Calculated properties

Calculations on a Ga atom (bonded to 4 O; 2.53 Å from the defect) at an O vacancy (charge +2; the missing O was bonded to 1 Ga and 2 Zn; nearest metals Zn at 2.1 Å, Ga at 2.5 Å, Zn at 2.5 Å, Ga at 2.6 Å and Ga at 3.7 Å) in non-crystalline Ga-Zn oxide of metal composition Ga:Zn = 1:2 with r²SCAN (remark: such values missed their lab check; a learned potential made the glass; the sign means little, as η is near 1) yield a quadrupole interaction constant C_Q of the ⁷¹Ga nucleus of 20.4 MHz and a quadrupole asymmetry parameter η of 1. With LAK on r2SCAN geometries, we obtain for a Ga atom (bonded to 4 O; 3.51 Å from the defect) at an O vacancy holding two H (charge 0; as two H on metals; the missing O was bonded to 2 Ga and 1 Zn; nearest metals Ga at 1.8 Å, Zn at 1.9 Å, Ga at 2.2 Å, Zn at 3.2 Å and Ga at 3.2 Å) in amorphous Ga-Zn oxide (Ga:Zn = 1:1) (remark: such values missed their lab check; a learned potential made the glass) a quadrupole interaction constant C_Q of the ⁷¹Ga nucleus of -9.8 MHz.